Calculated properties

When GeSiO4 in Cmmm is calculated with HSE06@PBE, the calculated band gap is 5.05 eV.
When the V_Ge× defect in Ge2LiN3 in Cmc2_1, no. 36 (pure-element reservoirs, 36-atom supercell) is calculated with PBEsol, the formation energy is 9.03 eV.
When the (100) face of Cd2SeTe in Pmn2_1, no. 31 (thickness t = 8.9 Å) is calculated with PBEsol, the ionization potential is 5.60 eV.
We ran LDA on the (0001) face of CoNi3 in P6_3/mmc, no. 194 (thickness t = 4.0 Å) and found that its magnetic moment is 0.92 μB/atom.